Task: estimate the r²SCAN result for monoclinic ordered Hg0.25Cd0.75Te0.5Se0.5 in C2/m.
Answer: volume 31.1 Å³/atom